Zn at the coincidence interface of Ru(0001) with Ta-terminated WC-type TaN(0001) (one solute atom per 1.01 nm², matched at 16:13 surface cells, rotated by 13.9°, TaN strained by 2.2% and 2.2%) was studied in DFT (PBEsol) (remark: the same calculation in r2SCAN missed its lab check; an idealized interface, with no sites tried inside the TaN; the conductor would break within itself first), where its Rice-Wang ΔW_sep per solute, solute retained on the cleaved Ru surface (< 0 embrittling) equals -0.71 eV.

Within r2SCAN ΔSCF on HSE06 geometries, a Ga atom (bonded to 4 O at 1.80 to 1.93 Å; 3.7 Å from the defect's centre; 0.9 Å into the amorphous HfO2 from the interface) at N on O's site with added H (charge +6; 1.2 Å into the amorphous In3GaZn2O8 from the interface) in a stack of amorphous HfO2 on amorphous In3GaZn2O8 (remark: atoms' shifts narrowly missed their lab check; one small model of the interface; includes a wider rearrangement of the stack; atoms move off their sites) is found to have a Ga 2p core-level shift relative to the same atom in the defect-free structure of 1.07 eV.

A C atom (in C3H9Si; bonded to 3 H and Si; one of 3 alike) of reacted SiMe3Cl (split into C3H9Si (on O) and Cl (on Al)) on bare amorphous Al2O3 (coverage 0.90 per nm²) was studied in HSE06 ΔSCF on r2SCAN+rVV10 geometries (remark: its lab check passed, but had no case like this; one small patch, and a learned potential made the glass; other products may be lower), where its EB(C 1s) (adsorbate-free surface E_vac = 0, calibrated to one experimental line) equals 289.67 eV.

Within optB88-vdW//rev-vdW-DF2, surface reaction SiH3N(CH3)2* → N(CH3)2* + SiH3* over Si-terminated C54-phase TiSi2(111) pre-covered by 17.6 Ti atoms per square nanometre (1.36 nm² surface supercell) (remark: the same calculation in rev-vdW-DF2 missed its lab check on clean surfaces' barriers; the program warned about an electronic state) is found to have an energy of the activated complex relative to the reactant in the gas phase of -2.47 eV.

The complex formed by a carbon-for-nitrogen substitution and a carbon-for-boron substitution in hexagonal BN (at the measured lattice, charge +1, spin 1/2, about C2v symmetry, nucleus: C with 1 C at 1.43 Å and 2 B at 1.54 Å, part of the defect and with the most spin) was studied in r2SCAN on HSE06 geometries, where its Voronoi atomic spin population ρ equals 0.503 electrons.

a V_N–H complex near the SiO2/polar GaN interface (distance from interface 1 1.3 Å, within GaN, (0001) Ga-face in contact with SiO2) was studied in HSE06 hybrid DFT (remark: one site in one model; the passivant doesn't stay bonded at the defect; includes a wider rearrangement of the stack; its depth differs with its charge; this method missed its lab check), where its (+4/+2) charge transition level above the VBM of GaN equals 1.43 eV.

an O vacancy with added H and F near the interface of orthorhombic Hf0.5Zr0.5O2(100) on amorphous SiO2 (0.3 Å beyond interface 1, inside orthorhombic Hf0.5Zr0.5O2) was studied in r2SCAN meta-GGA (remark: one site in one model; not checked against measurements), where its binding energy (positive if bound) relative to a free H atom and a free F atom (Fermi level at mid-gap of orthorhombic Hf0.5Zr0.5O2) equals 7.45 eV and its binding energy (positive if bound) relative to a free H atom and a free F atom (Fermi level at the CBM of orthorhombic Hf0.5Zr0.5O2) equals 7.99 eV.

Li_i at the 90° C-core Shockley partial in SiC in F-43m (Burgers vector 1/6⟨112⟩, line along ⟨110⟩, glide plane (111), core structure: glide set, with the double-period reconstruction, one defect per 12.3 Å of line) was studied in HSE06 on r2SCAN geometries (remark: the same calculation in r2SCAN missed its lab check in Si), where its defect–dislocation binding energy for q = +1, positive for attraction equals 0.86 eV.

an N vacancy near the pseudomorphic Al0.5Ga0.5N/GaN(0001) interface (interface 1: Ga-polar GaN(0001) against Al0.5Ga0.5N, site 1.6 Å into GaN with 4 Ga neighbours) was studied in HSE06 hybrid DFT (remark: one site in one model; this method missed its lab check), where its vertical transition level relative to the valence band maximum of GaN, q = 0 → -1 equals 3.93 eV, its reorganization energy in the final charge state, q = 0 → -1 equals 0.76 eV, its vertical transition level relative to the valence band maximum of GaN, q = -1 → 0 equals 2.39 eV, its reorganization energy in the final charge state, q = -1 → 0 equals 0.78 eV and its mass-weighted atomic displacement on charge capture or emission, ΔQ (0/-1) equals 3.0 amu^½ Å.

An O atom (neighbours Ga at 1.89 Å (which has 4 O), Zn at 2.00 Å (4 O), In at 2.10 Å (5 O), Ga at 2.20 Å (3 O); 3.98 Å from the defect) at an O vacancy holding one H (charge 0; as H on metal; the missing O was bonded to 1 In, 1 Ga and 1 Zn; nearest metals In at 2.0 Å, Zn at 2.2 Å, Ga at 2.4 Å, Zn at 3.1 Å and Zn at 3.2 Å) in amorphous 1:1:2 indium-gallium-zinc oxide was studied in LAK on r2SCAN geometries (remark: a learned potential made the glass; it may ionize in a larger cell; this form is never the stable one in HSE06), where its s-orbital spin population in the atom's PAW sphere equals 0.007 electrons and its p contribution to the atom's net spin in its projector augmented-wave (PAW) sphere equals 0.036 electrons.

An ordered monolayer of the phosphonic acid C18H39O3P (R-PO(OH)2 → RPO3H* + H*, R = octadecyl, H* on a surface anion) on bare (110)-oriented RuO2 surface (grafting density 5.1 molecules/nm², 2 per simulation cell) was studied in optB88-vdW on rev-vdW-DF2 geometries (remark: not checked against measurements; r2SCAN+rVV10's magnetism here may be an artefact; not every molecule is bonded to the surface; protons moved, so the layer isn't quite the equation's product; without spin, though the layer may be magnetic), where its ΔE_rxn per molecule (vs uncoated surface + gas, negative if favourable) equals -4.54 eV.

The band of the C-H stretch of CH bonded to three Si (one mode per cell) at the reacting site after the step AsH3(g) → AsH2* + H* (at the two atoms of one dimer (bare Si and bare C)) on clean Si(001)-2×1 (2.4 nm² cell) was studied in rev-vdW-DF2 (remark: the product may have lower forms), where its avg. bond length (stretching bonds) equals 1.108 Å.

An ordered monolayer of the silanetriol C10H7F17O3Si (O-H* + R-Si(OH)3 → O-Si(OH)2R* + H2O, R = 1H,1H,2H,2H-perfluorodecyl) on hydroxylated wurtzite ZnO(0001), with 5.6 bridging OH per nm² was studied in rev-vdW-DF2 (remark: not checked against measurements; the polar slab has an unscreened field; the silanes aren't cross-linked; a small difference, which magnifies errors; at one density or more, protons moved, so the layer isn't quite the equation's product; at one density or more, includes a rearrangement of the surface), where its ΔE per added molecule (2.22 → 2.77 molecules/nm², ΔE < 0 favorable) equals -4.4 eV and its ΔE per added molecule (2.77 → 3.70 molecules/nm², ΔE < 0 favorable) equals -0.3 eV.

An O atom (bonded to 1 In, 2 Ga and 1 Zn; 3.40 Å from the defect) at interstitial H (charge +1; as a hydroxyl; nearest metals Zn at 2.4 Å, In at 2.6 Å, Zn at 2.8 Å, Ga at 3.2 Å and Ga at 3.4 Å) in amorphous 3:2:1 indium-gallium-zinc oxide was studied in LAK on r2SCAN geometries (remark: such values missed their lab check; a learned potential made the glass), where its nuclear quadrupole coupling constant C_Q of ¹⁷O equals 2.33 MHz.

Within r2SCAN with HSE06 band edges, interstitial W in Ga3AlP4 in P-43m (an ordered alloy) (remark: a lower state may be missing; a charge may not be stable) is found to have a max. stable charge state q of 3 e.

A Zn atom (bonded to 4 O; 2.96 Å from the defect) at interstitial H (charge -1; as H on metal; nearest metals Ga at 1.8 Å, In at 1.9 Å, Zn at 3.0 Å, In at 3.4 Å and In at 3.4 Å) in amorphous In-Ga-Zn oxide (In:Ga:Zn = 3:1:1) was studied in r2SCAN meta-GGA (remark: such values missed their lab check; a learned potential made the glass; usually not the lowest form at this charge), where its C_Q(⁶⁷Zn) equals 18.4 MHz and its EFG asymmetry parameter η equals 0.39.

Within HSE06 hybrid DFT, F on O's site in amorphous In-Zn oxide (In:Zn = 5:1) (at an O site originally bonded to In at 2.04 Å, In at 2.06 Å, In at 2.08 Å) (remark: a learned potential made the glass; not checked against measurements; one site in one model; one of its charges may have a lower form; the ion has left its site, so it's more like an interstitial near a neutral vacancy; it settled at another place or with other bonds; in a larger cell the conduction band may take its electrons) is found to have a (+1/-1) charge transition level below the CBM of -0.97 eV.

Within RPBE at r2SCAN's lattice, the complex formed by a sulfur-for-nitrogen substitution and a boron-for-gallium substitution in wurtzite GaN (charge +1, Cs symmetry, local vibrational mode: the highest of 8) is found to have a harmonic frequency of 827 cm-1.

An O atom (bonded to 1 In, 1 Ga and 1 Zn at 1.84 to 2.04 Å) in amorphous 1:2:1 indium-gallium-zinc oxide (pristine, quenched model 8) was studied in r2SCAN with semicore states (remark: such values missed their lab check; a learned potential made the glass), where its nuclear quadrupole coupling constant C_Q of ¹⁷O equals 5.59 MHz.

Within r2SCAN+rVV10, the reaction Sn(HCOO)3* + F* → Sn vacancy + SnF(HCOO)3(g) at a top Sn atom (originally bonded to 6 F) on SnF4(001) (1.65 nm² cell) (remark: not checked against measurements) is found to have a desorption energy of the etching product of 3.81 eV.

Within HSE06 hybrid DFT, In on Ga's site next to S on O's site in beta-Ga2O3 in C2/m (charge +1, spin 1/2, on the O site with 3 Ga at a mean 1.91 Å and the Ga site with 6 O at a mean 2.00 Å, about C1 symmetry, nucleus: In with 5 O at 2.06 to 2.18 Å and 1 S at 2.53 Å, part of the defect, 2.53 Å from the atom with the most spin) (remark: this charge is never the stable one; the isotropic part lacks core polarization) is found to have a ¹¹⁵In isotropic hyperfine constant of 65.9 MHz and an axial hyperfine parameter b for indium-115 (with A∥ = a + 2b) of 23.0 MHz.

Within optB88-vdW//rev-vdW-DF2, SiH2I adsorbed on the Ni/Si-terminated (111) surface of NiSi precovered with 1.3 iPr-amd per nm² (1.54 nm² cell, iPr-amd: N,N'-diisopropylacetamidinate) (remark: the same calculation in rev-vdW-DF2 missed its lab check on clean surfaces) is found to have an energy of formation from SiH4(g), HI(g) and H2(g) of -1.72 eV.

Rhenium at a substitutional site in C in Fd-3m (spin-polarized, total moment 2 μB at charge state +1 and 1 μB at charge state 0) was studied in r2SCAN meta-GGA (remark: such values missed their lab check), where its relaxation energy in charge state +1, from the equilibrium geometry of charge state 0 equals 0.04 eV, its Huang–Rhys factor for lattice relaxation after the charge-state change 0 → +1, evaluated in charge state +1 equals 0.41, its effective phonon energy ħΩ in charge state +1, along the +1/0 configuration coordinate equals 92 meV, its relaxation energy in charge state 0, from the equilibrium geometry of charge state +1 equals 0.04 eV, its Huang–Rhys factor for lattice relaxation after the charge-state change +1 → 0, evaluated in charge state 0 equals 0.41 and its effective phonon energy ħΩ in charge state 0, along the +1/0 configuration coordinate equals 93 meV.

Vacancy-mediated yttrium diffusion in Ti3SiC2 in P6_3/mmc (substituting for Si, as a complex with a vacant Si site) was studied in PBEsol on r2SCAN geometries (remark: not checked against measurements), where its Eb(solute–vacancy), with Eb > 0 for attraction equals -0.07 eV.